r²SCAN ΔSCF on r²SCAN+rVV10 geometries predicts that a surface Ti atom (bonded to 5 N, and to O of the adsorbate; 0.1 Å above the adsorbate-free surface's top heavy atom) beside intact adsorbed SOCl2 on pristine TiN(100) (coverage 0.86 × 10¹⁴ cm⁻²) (remark: its lab check passed, but had no case like this; partly dissociated, with a bond stretched by over 18%; at best metastable, as a reacted form is lower) has a Ti 2p3/2 chemical shift referenced to the substrate's own Ti 2p3/2 line of 0.48 eV, an initial-state Ti 2p3/2 chemical shift referenced to the substrate signal of 0.46 eV and a final-state term of ΔEB(Ti 2p3/2) relative to the substrate peak of 0.02 eV.